Calculated properties

Ni2RhAl (P4/mmm), on the lattice of Pt2RhAl / hybrid DFT (HSE06) (remark: without LO-TO splitting) / highest phonon wavenumber at q = 0 (without LO–TO splitting) 216 1/cm
AlIrMo₄Nb₂ (Pm) / PET-OMAD-S (machine-learned potential) (remark: without LO-TO splitting) / highest phonon wavenumber at q = 0 (without LO–TO splitting) 330 1/cm
V₂PbO₆ (C2/m) / DFT (PBEsol) (remark: without LO-TO splitting) / highest phonon wavenumber at q = 0 (without LO–TO splitting) 965 1/cm
ordered Zn₂Ga₀.₅Al₀.₅ (Pmmm) / PET-OMat-S (machine-learned potential) (remark: without LO-TO splitting) / highest phonon wavenumber at q = 0 (without LO–TO splitting) 262 1/cm
TiMoPtAl (Pmmm) / SevenNet-0 (machine-learned potential) (remark: without LO-TO splitting) / highest phonon wavenumber at q = 0 (without LO–TO splitting) 265 1/cm
HgSb2S2Cl2 (C2/m), on the lattice of HgSb2Se2Cl2 / DFT (PBEsol) (remark: without LO-TO splitting) / highest phonon wavenumber at q = 0 (without LO–TO splitting) 294 1/cm
PtRu (P4/mmm), [100]–[001] shear strain: +6.75% / DFT (PBEsol) (remark: without LO-TO splitting) / highest phonon wavenumber at q = 0 (without LO–TO splitting) 235 1/cm
ZrSc₂Zn₂ (I4/mmm) / SevenNet-l3i5 (machine-learned potential) (remark: without LO-TO splitting) / highest phonon wavenumber at q = 0 (without LO–TO splitting) 171 1/cm
ZnCuGe (F-43m), lattice parameters set to AuZnGe values / DFT (PBEsol) (remark: without LO-TO splitting) / highest phonon wavenumber at q = 0 (without LO–TO splitting) 138 1/cm
NbMoS3Se (P3m1) / GFN1-xTB (tight binding) (remark: doubtful: it relaxed to a cell whose proportions differ from the given one's by over 8%; without LO-TO splitting) / highest phonon wavenumber at q = 0 (without LO–TO splitting) 366 1/cm
Na₂RbLiS₂ (P4mm) / SOGGA11 (remark: without LO-TO splitting) / highest phonon wavenumber at q = 0 (without LO–TO splitting) 493 1/cm
Cs₂SeI₄ (I4/mmm) / DFT (PBEsol) (remark: without LO-TO splitting) / highest phonon wavenumber at q = 0 (without LO–TO splitting) 152 1/cm
CuLuO₂ (P6₃/mmc) / SevenNet-l3i5 (machine-learned potential) (remark: without LO-TO splitting) / highest phonon wavenumber at q = 0 (without LO–TO splitting) 726 1/cm
Al₂In₃P₃As₂ (R3m), at p = 1.5 GPa / PET-MAD-S 1.6 (machine-learned potential) (remark: without LO-TO splitting) / highest phonon wavenumber at q = 0 (without LO–TO splitting) 442 1/cm
RuAu (P-3m1) / PET-OMAD-S (machine-learned potential) (remark: without LO-TO splitting) / highest phonon wavenumber at q = 0 (without LO–TO splitting) 291 1/cm
P₂Se (P2₁/m), (001) biaxial strain, ε∥ = +1.5%, ε⊥ = 0 / rVV10 (remark: without LO-TO splitting) / highest phonon wavenumber at q = 0 (without LO–TO splitting) 432 1/cm
GaAl4As5 (Imm2) / DFT (r2SCAN) (remark: without LO-TO splitting) / highest phonon wavenumber at q = 0 (without LO–TO splitting) 370 1/cm
Pt₃NiTa₆ (Amm2), (100) biaxial strain, ε = +0.75% / PET-OMat-S (machine-learned potential) (remark: without LO-TO splitting) / highest phonon wavenumber at q = 0 (without LO–TO splitting) 177 1/cm
BiRu₂Mn (Fm-3m), lattice parameters set to MnRu₂Sb values / hybrid DFT (HSE06) (remark: without LO-TO splitting) / highest phonon wavenumber at q = 0 (without LO–TO splitting) 248 1/cm
PbZnSeTe (R3m) / SevenNet-l3i5+D3(BJ) (machine-learned potential) (remark: without LO-TO splitting) / highest phonon wavenumber at q = 0 (without LO–TO splitting) 188 1/cm
TiLa₂BaO₆ (C2/m) / DFT (PBEsol) (remark: without LO-TO splitting) / highest phonon wavenumber at q = 0 (without LO–TO splitting) 652 1/cm
ordered In₀.₂₅Ga₀.₅Al₀.₂₅ (P4/mmm) / hybrid DFT (HSE06) (remark: doubtful: it relaxed to a cell whose proportions differ from the given one's by over 8%; without LO-TO splitting) / highest phonon wavenumber at q = 0 (without LO–TO splitting) 179 1/cm
Al₂CuAgSe₄ (I-42m) / DFT (PBEsol) (remark: without LO-TO splitting) / highest phonon wavenumber at q = 0 (without LO–TO splitting) 377 1/cm
PbHf₂ (I4/mcm) / DFT (PBEsol) (remark: without LO-TO splitting) / highest phonon wavenumber at q = 0 (without LO–TO splitting) 209 1/cm